Simulation summary

[DFT (r2SCAN)] KCoRhSe3 (space group P2_1/m): potassium 3p occupation number per atom = 6.0, normalized first moment of the occupied K 3p projected density of states about the VBM = -14.40 eV, cobalt 3d occupation number per atom = 7.6, normalized first moment of the occupied Co 3d projected density of states about the VBM = -2.63 eV, rhodium 4d occupation number per atom = 8.0, normalized first moment of the occupied Rh 4d projected density of states about the VBM = -2.55 eV
[hybrid DFT (HSE06)] Ca2CeS4 (space group Pbam): calculated energy band gap = 2.2 eV
[DFT (r2SCAN)] Ca3Rh4Sn2 (space group C2/m): formation enthalpy = -0.6 eV atom⁻¹
[DFT (r2SCAN)] MgRu5Ga6 (space group Immm): R at λ = 450 nm = 44 %, R at λ = 550 nm = 49 %, R at λ = 633 nm = 53 %, R at λ = 650 nm = 54 %